Simulation summary

Calculations on MnC₄H₂N₈·6H₂O (space group P1̄, triclinic) with the RPA on the spins' coupling (on r2SCAN+U's orbitals) (remark: too small to rank the orders) yield a RPA energy difference ΔE = E(AFM) − E(FM) of 0.0 meV per magnetic atom.